{"formula": "CaPb2OsO6 (calcium lead osmium oxide)", "sg": "P21/c", "xc": "r2SCAN+rVV10", "mass per unit volume [g/cm³]": 8.96, "cohesive energy per atom [eV per atom]": 5.12, "electronic density of states at the Fermi level N(E_F) [per eV per atom]": 0.202}
{"formula": "Ta2Nb4Si3 (tantalum niobium silicide)", "sg": "I4/mcm", "xc": "PBE", "mass per unit volume [g/cm³]": 9.22, "energy relative to competing phases [meV atom⁻¹]": 26, "cohesive energy per atom [eV per atom]": 7.01, "electronic density of states at the Fermi level N(E_F) [per eV per atom]": 0.63}
{"formula": "Co2Cs8I3Se6", "sg": "P1", "xc": "r2SCAN+rVV10", "mass per unit volume [g/cm³]": 4.42, "energy relative to competing phases [meV atom⁻¹]": 60, "cohesive energy per atom [eV per atom]": 3.13}
{"formula": "As3Fe2La4O4", "sg": "I4/mmm", "xc": "r2SCAN", "mass per unit volume [g/cm³]": 6.25, "energy relative to competing phases [meV atom⁻¹]": 27, "cohesive energy per atom [eV per atom]": 5.82, "electronic density of states at the Fermi level N(E_F) [per eV per atom]": 0.19}
{"formula": "La2CrO4 (lanthanum chromium oxide)", "sg": "I4/mmm", "xc": "r2SCAN+U", "mass per unit volume [g/cm³]": 6.37, "energy relative to competing phases [meV atom⁻¹]": 63}
{"formula": "Lu2OSe2", "sg": "P21/c", "xc": "r2SCAN+rVV10", "mass per unit volume [g/cm³]": 8.25, "energy relative to competing phases [meV atom⁻¹]": 65, "cohesive energy per atom [eV per atom]": 6.17}
{"formula": "BiHfTaO6", "sg": "Pna21", "xc": "r2SCAN", "mass per unit volume [g/cm³]": 9.29, "energy relative to competing phases [meV atom⁻¹]": 33, "cohesive energy per atom [eV per atom]": 6.59}
{"formula": "K2BeC4 (potassium beryllium carbide)", "sg": "I-42d", "xc": "r2SCAN", "mass per unit volume [g/cm³]": 1.81, "energy relative to competing phases [meV atom⁻¹]": 229, "cohesive energy per atom [eV per atom]": 5.00}
{"formula": "Sc-Tl compound Sc3Tl", "sg": "Pm-3m", "xc": "r2SCAN", "mass per unit volume [g/cm³]": 6.10, "energy relative to competing phases [meV atom⁻¹]": 8, "cohesive energy per atom [eV per atom]": 3.82, "electronic density of states at the Fermi level N(E_F) [per eV per atom]": 0.62}
{"formula": "CLu2Mn2Si2", "sg": "C2/m", "xc": "r2SCAN", "mass per unit volume [g/cm³]": 8.10, "energy relative to competing phases [meV atom⁻¹]": -36, "cohesive energy per atom [eV per atom]": 5.22, "electronic density of states at the Fermi level N(E_F) [per eV per atom]": 0.43}
{"formula": "Fe2P2O7", "sg": "C2/m", "xc": "r2SCAN+U", "mass per unit volume [g/cm³]": 3.88}
{"formula": "Zr-Ti-Ga compound Zr3Ti2Ga3", "sg": "P63/mcm", "xc": "PBE", "mass per unit volume [g/cm³]": 6.39, "energy relative to competing phases [meV atom⁻¹]": -22, "cohesive energy per atom [eV per atom]": 5.14, "electronic density of states at the Fermi level N(E_F) [per eV per atom]": 1.05}
{"formula": "Al2CO", "sg": "P-6m2", "xc": "r2SCAN", "mass per unit volume [g/cm³]": 3.26, "energy relative to competing phases [meV atom⁻¹]": 148, "cohesive energy per atom [eV per atom]": 5.77, "experiment": "Al2CO (wurtzite, P63mc): density 3.09 g/cm³ (X-ray density)"}
{"formula": "Mg2Zr5O12 (magnesium zirconium oxide)", "sg": "P-1", "xc": "PBE", "mass per unit volume [g/cm³]": 5.09, "energy relative to competing phases [meV atom⁻¹]": 33, "cohesive energy per atom [eV per atom]": 6.99}
{"formula": "GdFe(NH2)6", "sg": "R-3", "xc": "r2SCAN+rVV10", "mass per unit volume [g/cm³]": 3.21, "cohesive energy per atom [eV per atom]": 3.72}
{"formula": "BiMnVO5", "sg": "P-1", "xc": "r2SCAN+rVV10", "mass per unit volume [g/cm³]": 6.02, "energy relative to competing phases [meV atom⁻¹]": 5, "cohesive energy per atom [eV per atom]": 5.29}
{"formula": "PdScO2 (palladium scandium oxide)", "sg": "P63/mmc", "xc": "r2SCAN", "mass per unit volume [g/cm³]": 5.83, "energy relative to competing phases [meV atom⁻¹]": 123, "cohesive energy per atom [eV per atom]": 5.89, "electronic density of states at the Fermi level N(E_F) [per eV per atom]": 0.14}
{"formula": "CsLiCd3Te4 (cesium lithium cadmium telluride)", "sg": "R3m", "xc": "r2SCAN+rVV10", "mass per unit volume [g/cm³]": 5.25, "energy relative to competing phases [meV atom⁻¹]": 46, "cohesive energy per atom [eV per atom]": 2.60}
{"formula": "pyrochlore La2Ti2O7", "sg": "Fd-3m", "xc": "r2SCAN", "mass per unit volume [g/cm³]": 5.69, "energy relative to competing phases [meV atom⁻¹]": 62, "cohesive energy per atom [eV per atom]": 6.95, "experiment": "La2Ti2O7 (monoclinic layered perovskite, P21): density 5.78 g/cm³ (theoretical density from unit cell)"}
{"formula": "ILaTe", "sg": "P21/c", "xc": "r2SCAN+rVV10", "mass per unit volume [g/cm³]": 5.57, "energy relative to competing phases [meV atom⁻¹]": 38, "cohesive energy per atom [eV per atom]": 4.53}
{"formula": "InGeTe3", "sg": "R-3", "xc": "r2SCAN+rVV10", "mass per unit volume [g/cm³]": 5.95, "energy relative to competing phases [meV atom⁻¹]": -39, "cohesive energy per atom [eV per atom]": 3.11}
{"formula": "johannsenite (CaMnO6Si2)", "xc": "r2SCAN+U", "mass per unit volume [g/cm³]": 3.54, "energy relative to competing phases [meV atom⁻¹]": -7, "experiment": "density 3.522 g/cm³ (johannsenite, from X-ray cell)"}
{"formula": "Mn5B16", "sg": "P2/m", "xc": "r2SCAN", "mass per unit volume [g/cm³]": 4.81, "energy relative to competing phases [meV atom⁻¹]": 32, "cohesive energy per atom [eV per atom]": 5.72, "electronic density of states at the Fermi level N(E_F) [per eV per atom]": 0.13}
{"formula": "Y-Cu-Hg compound YCu4Hg", "sg": "F-43m", "xc": "r2SCAN", "mass per unit volume [g/cm³]": 9.88, "energy relative to competing phases [meV atom⁻¹]": -25, "cohesive energy per atom [eV per atom]": 3.61, "electronic density of states at the Fermi level N(E_F) [per eV per atom]": 0.44}
{"formula": "Sr2Mn3O8 (strontium manganese oxide)", "sg": "R-3m", "xc": "r2SCAN", "mass per unit volume [g/cm³]": 4.75, "energy relative to competing phases [meV atom⁻¹]": 90, "cohesive energy per atom [eV per atom]": 5.17}
{"formula": "CaNiO3", "sg": "P63/mmc", "xc": "r2SCAN", "mass per unit volume [g/cm³]": 4.47, "energy relative to competing phases [meV atom⁻¹]": 52, "cohesive energy per atom [eV per atom]": 4.90}
{"formula": "LaAu2InSi (lanthanum gold indium silicide)", "sg": "I4mm", "xc": "r2SCAN", "mass per unit volume [g/cm³]": 10.24, "cohesive energy per atom [eV per atom]": 4.21, "electronic density of states at the Fermi level N(E_F) [per eV per atom]": 0.362}
{"formula": "La-Co-Ga compound LaCo2Ga", "sg": "Pmma", "xc": "PBE", "mass per unit volume [g/cm³]": 7.54, "energy relative to competing phases [meV atom⁻¹]": 38, "cohesive energy per atom [eV per atom]": 4.53, "electronic density of states at the Fermi level N(E_F) [per eV per atom]": 1.49}
{"formula": "Co3PtO6 (cobalt platinum oxide)", "sg": "R3", "xc": "r2SCAN", "mass per unit volume [g/cm³]": 7.88, "cohesive energy per atom [eV per atom]": 4.72}
{"formula": "BaCrO3 (barium chromium oxide)", "sg": "P63/mmc", "xc": "r2SCAN+rVV10", "mass per unit volume [g/cm³]": 5.85, "cohesive energy per atom [eV per atom]": 5.59, "electronic density of states at the Fermi level N(E_F) [per eV per atom]": 0.45}
{"formula": "CdFeO3 (cadmium iron oxide)", "sg": "R-3c", "xc": "r2SCAN+U", "mass per unit volume [g/cm³]": 6.74, "energy relative to competing phases [meV atom⁻¹]": 88, "electronic density of states at the Fermi level N(E_F) [per eV per atom]": 0.05}
{"formula": "LaVC2 (lanthanum vanadium carbide)", "sg": "P63/mmc", "case": "no spin", "xc": "r2SCAN", "mass per unit volume [g/cm³]": 6.55, "cohesive energy per atom [eV per atom]": 6.29, "electronic density of states at the Fermi level N(E_F) [per eV per atom]": 0.46}